Simulation summary

* Fd-3m TiW(100) [bcc (100)] on P42/n Nb3Si(100): r²SCAN+rVV10 interface separation energy 4.43 J/m^2, shortest nearest-neighbour distance across the interface 2.47 Å, junction contact potential 0.07 eV